Compound, Case, Functional, Remark, Total in-plane IR intensity per cell (both components added) [km/mol]
α-cristobalite SiO₂(101) surface with 4.9 single silanol groups per nm², "band of the Si-O stretch of OH bonded to Si (mixed with the motion of the slab's own bonds; bend of OH bonded to Si; the higher in wavenumber of 2 such; 2 modes per cell) at the reacting site after the step O-SiH2I* + H2O → O-SiH2(OH)* + HI (earlier: SiH2I2 binds at O-H and loses I as HI), simulation cell of 1.6 nm²", PBEsol, "not checked against measurements; the product may have lower forms; rough, from few k-points", 100